Simulation summary

## c-CCCH(O)CHCH/Ir(211)
r2SCAN+rVV10//rev-vdW-DF2 results
remark: the same calculation in rev-vdW-DF2 missed its lab check
formation energy referenced to gas-phase H₂O, CH₄ and H₂: 5.99 eV

## CHNH₂/Ru(10-15) adsorption system
optB88-vdW//rev-vdW-DF2 results
remark: the same calculation in rev-vdW-DF2 missed its lab check
formation energy referenced to gas-phase CH₄, NH₃ and H₂: 0.37 eV

## CCCHO adsorbed on Rh(211)
rev-vdW-DF2 results
remark: this method missed its lab check
formation energy referenced to gas-phase CH₄, H₂O and H₂: 3.63 eV

## fluorine substituting for oxygen in amorphous InGaZnO₄, at an O site originally bonded to Ga at 1.83 Å, Zn at 1.93 Å, Zn at 1.96 Å, Fermi level at the conduction band minimum, against ½F2 and ½O2
HSE06 (relaxed in HSE06) results
remark: a learned potential made the glass; not checked against measurements; one site in one model; the ion has left its site, so it's more like an interstitial near a neutral vacancy
charged-state formation energy (q = -1): 0.62 eV

## AlHF/Mo(110) adsorption system
r2SCAN+rVV10//rev-vdW-DF2 results
remark: the same calculation in rev-vdW-DF2 missed its lab check; some starts fell apart, so it may be short-lived
reaction energy for formation from Al(s) and HF(g): -3.01 eV

## F_i defect in amorphous In-Ga-Zn oxide, cation ratio In:Ga:Zn = 2:1:3, at a site where it rests at charge -1 as a fluoride ion, with F bonded to Ga at 2.00 Å, Zn at 2.05 Å, In at 2.37 Å, Fermi level at the conduction band minimum, against ½F2
DD-PBE0 results
remark: a learned potential made the glass; not checked against measurements; one site in one model
charged-state formation energy (q = -1): -3.18 eV

## atomic H adsorbed on Al/Ni-terminated NiAl(110) precovered with 8.5 CO per nm², 0.94 nm² cell
optB88-vdW//rev-vdW-DF2 results
remark: the same calculation in rev-vdW-DF2 missed its lab check on clean surfaces
ΔE_form, H₂(g) reference: 0.19 eV
E_ads − E_ads(clean surface), positive if weaker: 0.44 eV

## SiF₂CH₃/TiSi₂(021) adsorption system (C49 phase, Si outermost layer, axes ordered a < c < b)
r2SCAN+rVV10//rev-vdW-DF2 results
remark: the same calculation in rev-vdW-DF2 missed its lab check
E_form using CH₄, SiH₄, HF and H₂ gases as references: -3.32 eV